Computed values

Formula & Space group & Case & Theory & Refractive index at 589 nm including excitonic effects & measured \\
\hline
magnesium zirconium oxide (MgZrO3) & R-3c & - & HSE06+BSE & 2.135 & - \\
yttrium scandium bismuth oxide (Y3ScBi4O12) & Pm & - & HSE06+BSE & 2.455 & - \\
sinoite (Si2N2O) & - & - & HSE06+BSE & 1.881 & refractive index 1.74 (sinoite, at 589 nm, least principal value) \\
Ge2 Lu1 O7 Sc1 & C2 & - & HSE06+BSE & 1.963 & - \\
O2 Se1 Yb2 & P-3m1 & at 3 GPa & HSE06+BSE & 2.359 & - \\
CdGe2O5 & P-1 & - & HSE06+BSE & 2.004 & - \\
YInAl2N4 & C2/m & - & HSE06+BSE & 2.779 & - \\
ordered Ba0.25Ca0.75O & Cmmm & at 3 GPa & HSE06+BSE & 2.018 & - \\
AlB4N5 & I-4 & - & HSE06+BSE & 2.172 & - \\
Hf1 In2 O7 Si1 & Cm & +1.6% uniaxial strain along [001] & G0W0+BSE & 1.921 & - \\
coesite (SiO2) & - & -0.8% biaxial strain in the (010) plane & G0W0+BSE & 1.603 & unstrained SiO2 (coesite, C2/c): refractive index 1.595 (at 589 nm, mean index, natural mineral) \\
LaYO3 & P-6m2 & +0.8% biaxial strain in the (0001) plane & HSE06+BSE & 1.929 & - \\
ordered Mg0.5Zn0.5S & P-4m2 & - & G0W0+BSE & 2.261 & - \\
H4PbNCl3 & R3 & - & HSE06+BSE & 2.231 & - \\
LuZrSbO6 & P312 & - & HSE06+BSE & 2.129 & - \\
Al4 Ca1 Mg4 N8 Sr1 & P1 & +2.25% biaxial strain in the (001) plane & HSE06+BSE & 2.362 & - \\